Within r2SCAN+U, α-cupric iodate is found to have an incompressibility of 37 GPa.
Within r2SCAN+rVV10, NaPtGa2 [Pnma, No. 62] is found to have a heat of formation of -0.5 eV per atom.
SrMg15O16 [Im-3m] was studied in r²SCAN, where its heat of formation equals -2.9 eV per atom.
Within r2SCAN+rVV10, Ga6SbIO14F2 (100) [Imm2, No. 44] is found to have a semi-local DFT electron affinity (EA) of 7.15 eV and an ionization energy (IE) calculated with a semilocal XC functional of 8.14 eV.
Within r2SCAN+rVV10, Nb3Mo2In2B5 [Cmcm] is found to have a rigidity modulus of 98 GPa and a Young's modulus (Y) of 247 GPa.
Within r2SCAN+rVV10, Cu4NiPt4IrTe11I4 [C2/m] is found to have a heat of formation of -0.2 eV per atom.
disodium dimolybdate (110) [C2/m, No. 12] was studied in r²SCAN, where its surface formation energy equals 0.3 J m-2.
Y5Ni2Sb [I4/mcm, No. 140] was studied in r²SCAN, where its heat of formation equals -0.6 eV per atom.
Within r²SCAN, CaFe3B2 [P6/mmm, No. 191] is found to have a heat of formation of -0.1 eV per atom.
Within r²SCAN, KTi6O4N4 [P2_1/m, No. 11] is found to have a formation energy with respect to competing phases of 4 meV/atom and a N(E_F) of 0.40 per eV per atom.
LiLaMgAlN3 [C2/m, No. 12] was studied in HSE, where its computed E_g equals 2.9 eV.
ZrGa [Cmcm, No. 63] was studied in r²SCAN, where its heat of formation equals -0.7 eV per atom.
Within r²SCAN, LiMg2Zn3 [P6_3/mmc, No. 194] is found to have an incompressibility of 59 GPa.
The (110) surface of SmPtSb [F-43m] was studied in r²SCAN, where its surface formation energy equals 1.2 J m-2.
Within r2SCAN+rVV10, Ca6Ag2SnTe3 [C2/m, No. 12] is found to have a rigidity modulus of 18 GPa and a Young's modulus (Y) of 45 GPa.
Within r²SCAN, RbOs(PO4)2 [C2/m, No. 12] is found to have an incompressibility of 39 GPa.
Within r²SCAN, ZnH(OH) [Pna2_1, No. 33] is found to have a theoretical density of 3.49 g cm⁻³ and a cohesive energy of 3.03 eV per atom.
niobium monoarsenide (21-31) [P-6m2, No. 187] was studied in r²SCAN, where its surface formation energy equals 2.1 J m-2.
Cu6GaGe [P4/mmm, No. 123] was studied in r²SCAN, where its incompressibility equals 146 GPa.
Within HSE, NbReO6 [P2_1/m, No. 11] is found to have a computed E_g of 2.2 eV.
Within r²SCAN, NaGdZn6V16O48 [C2] (remark: the magnetic order is undecided) is found to have a largest local moment of 6.83 Bohr magnetons, a magnetisation μ_0M of 0.10 T and an energy of the lowest non-ferromagnetic order relative to the ferromagnetic state of 0.0 meV per magnetic atom.
GaSiAsO6 [P312] was studied in r²SCAN, where its net magnetic moment μ equals 0.0 μ_B/atom.
Within r2SCAN+rVV10, Pt9Ge2As6 (110) [Fm-3m, No. 225] is found to have a surface formation energy of 1.1 J m-2.
Within r²SCAN, LiTaTeO6 [P4_2nm, No. 102] is found to have an incompressibility of 147 GPa.